Calculated properties

| Compound | Symmetry | Method | Theoretical Eg [eV] |
|---|---|---|---|
| FePd4 | R-3m | PBE | 0.00 |